Formula  Space group  Method  μ_0M [T]  Spin polarization ratio at the Fermi level [%]
Ba5MgAg2  I4/mcm  r2SCAN meta-GGA  0.00  -31